Simulation summary

Task: estimate the ωB97M-V//ωB97X-D3(BJ) result for RuCl4 + N2H4 → Ru(NH2)2Cl4 (gas phase, oxidative addition) (remark: spin-contaminated).
Answer: Eckart tunneling correction factor at 100 °C for the highest transition state on the triplet path 1.1, Eckart tunneling correction factor at 200 °C for the highest transition state on the triplet path 1.1, Eckart tunneling correction factor at 300 °C for the highest transition state on the triplet path 1 and Eckart tunneling correction factor at 400 °C for the highest transition state on the triplet path 1

Task: estimate the ωB97M-V//ωB97X-D3(BJ) result for VCl4 + HI → VCl3I + HCl (gas-phase protonolysis).
Answer: Eckart-barrier tunneling enhancement factor at the highest saddle point at 100 °C 1.1, Eckart-barrier tunneling enhancement factor at the highest saddle point at 200 °C 1.1, Eckart-barrier tunneling enhancement factor at the highest saddle point at 300 °C 1.1 and Eckart-barrier tunneling enhancement factor at the highest saddle point at 400 °C 1

Task: estimate the ωB97M-V//ωB97X-D3(BJ) result for Cu(Me-amd) + O → Cu(CH3NC(CH3)NCH2) + OH in the gas phase (Me-amd: N,N'-dimethylacetamidinate).
Answer: Eckart-barrier tunneling enhancement factor at the highest saddle point at 100 °C 1, Eckart-barrier tunneling enhancement factor at the highest saddle point at 200 °C 1, Eckart-barrier tunneling enhancement factor at the highest saddle point at 300 °C 1 and Eckart-barrier tunneling enhancement factor at the highest saddle point at 400 °C 1

Task: estimate the ωB97M-V//ωB97X-D3(BJ) result for the gas-phase protolysis NbHF4 + H2 → NbH2F3 + HF.
Answer: Eckart-barrier tunneling enhancement factor at the highest saddle point at 100 °C 1, Eckart-barrier tunneling enhancement factor at the highest saddle point at 200 °C 1, Eckart-barrier tunneling enhancement factor at the highest saddle point at 300 °C 1 and Eckart-barrier tunneling enhancement factor at the highest saddle point at 400 °C 1

Task: estimate the ωB97M-V//ωB97X-D3(BJ) result for the gas-phase ligand exchange TaH2(CH3O)3 + AlH3 → TaH3(CH3O)2 + AlH2(CH3O).
Answer: Eckart-barrier tunneling enhancement factor at the highest saddle point at 100 °C 1, Eckart-barrier tunneling enhancement factor at the highest saddle point at 200 °C 1, Eckart-barrier tunneling enhancement factor at the highest saddle point at 300 °C 1 and Eckart-barrier tunneling enhancement factor at the highest saddle point at 400 °C 1

Task: estimate the ωB97M-V//ωB97X-D3(BJ) result for the gas-phase protolysis Sc(Me-amd)3 + H2O2 → Sc(Me-amd)2(OOH) + HMe-amd (HMe-amd: N,N'-dimethylacetamidine, Me-amd: N,N'-dimethylacetamidinate).
Answer: Eckart-barrier tunneling enhancement factor at the highest saddle point at 100 °C 1, Eckart-barrier tunneling enhancement factor at the highest saddle point at 200 °C 1, Eckart-barrier tunneling enhancement factor at the highest saddle point at 300 °C 1 and Eckart-barrier tunneling enhancement factor at the highest saddle point at 400 °C 1

Task: estimate the ωB97M-V//ωB97X-D3(BJ) result for the gas-phase oxidative addition TaHCp2 + N2H4 → TaH(NH2)2Cp2.
Answer: Eckart tunneling correction factor at 100 °C for the highest transition state on the triplet path 6500, Eckart tunneling correction factor at 200 °C for the highest transition state on the triplet path 39, Eckart tunneling correction factor at 300 °C for the highest transition state on the triplet path 7.2 and Eckart tunneling correction factor at 400 °C for the highest transition state on the triplet path 3.6

Task: estimate the ωB97M-V//ωB97X-D3(BJ) result for the gas-phase addition MoO2(acac)2 + SiH2Cl2 → MoO(SiH2ClO)(acac)2Cl (acac: acetylacetonate).
Answer: Eckart-barrier tunneling enhancement factor at the highest saddle point at 100 °C 1, Eckart-barrier tunneling enhancement factor at the highest saddle point at 200 °C 1, Eckart-barrier tunneling enhancement factor at the highest saddle point at 300 °C 1 and Eckart-barrier tunneling enhancement factor at the highest saddle point at 400 °C 1

Task: estimate the ωB97M-V//ωB97X-D3(BJ) result for the gas-phase ligand-exchange reaction YCl3 + SiH2Cl2 → YHCl2 + SiHCl3.
Answer: Eckart-barrier tunneling enhancement factor at the highest saddle point at 100 °C 1, Eckart-barrier tunneling enhancement factor at the highest saddle point at 200 °C 1, Eckart-barrier tunneling enhancement factor at the highest saddle point at 300 °C 1 and Eckart-barrier tunneling enhancement factor at the highest saddle point at 400 °C 1

Q: What does ωB97M-V//ωB97X-D3(BJ) give for B(CH3)(OH)2 + H2O → B(OH)3 + CH4 (gas-phase protonolysis)?
A: The Eckart-barrier tunneling enhancement factor at the highest saddle point at 100 °C is 5.6, the Eckart-barrier tunneling enhancement factor at the highest saddle point at 200 °C is 2.5, the Eckart-barrier tunneling enhancement factor at the highest saddle point at 300 °C is 1.8 and the Eckart-barrier tunneling enhancement factor at the highest saddle point at 400 °C is 1.5.

Task: estimate the ωB97M-V//ωB97X-D3(BJ) result for WBr5 + CH3OH → W(CH3O)Br4 + HBr (gas-phase protonolysis).
Answer: Eckart-barrier tunneling enhancement factor at the highest saddle point at 100 °C 1, Eckart-barrier tunneling enhancement factor at the highest saddle point at 200 °C 1, Eckart-barrier tunneling enhancement factor at the highest saddle point at 300 °C 1 and Eckart-barrier tunneling enhancement factor at the highest saddle point at 400 °C 1

Task: estimate the ωB97M-V//ωB97X-D3(BJ) result for the gas-phase abstraction Mo((CH3)3CN)2Cl2 + CH3 → Mo((CH3)3CN)2Cl + CH3Cl.
Answer: Eckart-barrier tunneling enhancement factor at the highest saddle point at 100 °C 1.6, Eckart-barrier tunneling enhancement factor at the highest saddle point at 200 °C 1.3, Eckart-barrier tunneling enhancement factor at the highest saddle point at 300 °C 1.2 and Eckart-barrier tunneling enhancement factor at the highest saddle point at 400 °C 1.2